- hydroxylated α-cristobalite SiO2(101) (single silanols, 4.9 OH/nm²), band of the antisymmetric C-H stretch of CH3 bonded to N (the higher in wavenumber of 2 such; 6 modes per cell) at the reacting site after the step O-H* + SiMe2(NMe2)2 → O-SiMe(NMe2)2* + CH4, computational cell 1.6 nm² in area: rev-vdW-DF2 (remark: the product may have lower forms) average length of the stretching bonds 1.102 angstrom
- Si(110) covered with hydrogen except at the reacting site, band of the Si-Cl stretch of Cl bonded to Si (mixed with the motion of the slab's own bonds; one mode per cell) at the reacting site before the step Cl* + H* → HCl(g) (at two bonded surface atoms (Si-Cl and Si-H)), computational cell 1.3 nm² in area: PBEsol average length of the stretching bonds 2.095 angstrom